Computed values

Within MACE-MPA-0 (machine-learned potential), the Cu<sub>As</sub><sup>0</sup> defect in CuAsO<sub>4</sub> (I-4) (24-site supercell, all Δμ = 0 relative to the elemental phases) is found to have a formation energy of 5.12 eV.
The V<sub>Pt</sub><sup>0</sup> defect (11-fold site) in Pt<sub>5</sub>PbSi (platinum lead silicide) (P4/mmm) (28-site supercell, all Δμ = 0 relative to the elemental phases) was studied in hybrid DFT (HSE06) (remark: doubtful: it includes the strain energy of another functional's geometry), where its formation energy equals 1.47 eV.
The Se<sub>W</sub><sup>0</sup> defect (site 2 of 3) in NbW<sub>3</sub>SSe<sub>7</sub> (Pm) (24-site supercell, all Δμ = 0 relative to the elemental phases) was studied in rev-vdW-DF2 (remark: doubtful: it includes the strain energy of another functional's geometry), where its formation energy equals 4.58 eV.
Within DFT-LDA, the Hg<sub>Li</sub><sup>0</sup> defect in LiHg<sub>2</sub>AlSe<sub>4</sub> (lithium mercury aluminum selenide) (I-4) (40-site supercell, all Δμ = 0 relative to the elemental phases) (remark: doubtful: it includes the strain energy of another functional's geometry) is found to have a formation energy of 2.32 eV.
Within r²SCAN+SOC, the V<sub>Zn</sub><sup>0</sup> defect in Hf-Ru-Zn compound Hf<sub>5</sub>Ru<sub>4</sub>Zn (P4/mmm) (40-site supercell, all Δμ = 0 relative to the elemental phases) (remark: doubtful: it includes the strain energy of another functional's geometry) is found to have a formation energy of 1.72 eV.
The V<sub>Al</sub><sup>0</sup> defect in Rh-Co-Zn-Al compound RhCoZnAl (F-43m) (32-site supercell, all Δμ = 0 relative to the elemental phases) was studied in hybrid DFT (HSE06) (remark: doubtful: it includes the strain energy of another functional's geometry), where its formation energy equals -0.02 eV.
Within PET-OMat-S (machine-learned potential), the Ni<sub>In</sub><sup>0</sup> defect in Y<sub>3</sub>NiIn<sub>3</sub>Si<sub>2</sub> (yttrium nickel indium silicide) (P31m) (27-site supercell, all Δμ = 0 relative to the elemental phases) is found to have a formation energy of 0.04 eV.
The H<sub>i</sub><sup>0</sup> defect in Mg-Pd-Ga compound MgPd<sub>2</sub>Ga (P4/mmm) (32-site supercell, all Δμ = 0 relative to the elemental phases) was studied in LAK (remark: doubtful: it includes the strain energy of another functional's geometry), where its formation energy equals 0.93 eV.
The V<sub>Mo</sub><sup>0</sup> defect (site 3 of 3) in WMo<sub>3</sub>N<sub>2</sub> (tungsten molybdenum nitride) (P-4m2) (24-site supercell, all Δμ = 0 relative to the elemental phases) was studied in DFT (PBEsol), where its formation energy equals 1.32 eV.
The V<sub>Mn</sub><sup>0</sup> defect in CuMnSeTe (Cm) (32-site supercell, all Δμ = 0 relative to the elemental phases) was studied in DFT (r2SCAN), where its formation energy equals 2.84 eV.
Within PET-MAD-S 1.6 (machine-learned potential), the Cu<sub>Ir</sub><sup>0</sup> defect in Ru-Ir-Cu-Al compound Ru<sub>3</sub>IrCu<sub>2</sub>Al<sub>6</sub> (P4mm) (48-site supercell, all Δμ = 0 relative to the elemental phases) is found to have a formation energy of 1.43 eV.
Within r²SCAN+SOC, the Hf<sub>Zr</sub><sup>0</sup> defect in Hf<sub>3</sub>ZrNb<sub>2</sub>N<sub>6</sub> (hafnium zirconium niobium nitride) (P-6m2) (48-site supercell, all Δμ = 0 relative to the elemental phases) is found to have a formation energy of 0.15 eV.
Within DFT (r2SCAN), a neutral Mg-on-Pb antisite (site 2 of 2) in MgPb2SnTe4 (P2/m) (32-atom cell, from the pure elements) is found to have a formation energy of -0.67 eV.
The V<sub>Ga</sub><sup>0</sup> defect (site 2 of 2) in Ba-In-Ga compound Ba<sub>2</sub>InGa<sub>3</sub> (Fmmm) (24-site supercell, all Δμ = 0 relative to the elemental phases) was studied in hybrid DFT (HSE06) (remark: doubtful: it includes the strain energy of another functional's geometry), where its formation energy equals 1.62 eV.
Within DFT-LDA, the V<sub>Ge</sub><sup>0</sup> defect (site 2 of 5) in Ge<sub>5</sub>Si<sub>7</sub> (Pm) (24-atom supercell, Si-rich conditions) (remark: doubtful: it includes the strain energy of another functional's geometry) is found to have a formation energy of 2.87 eV.
A neutral Xe interstitial in LiCa2NSe (P4/mmm) (40-atom cell, from the pure elements) was studied in AM05 (remark: doubtful: it includes the strain energy of another functional's geometry), where its formation energy equals 5.99 eV.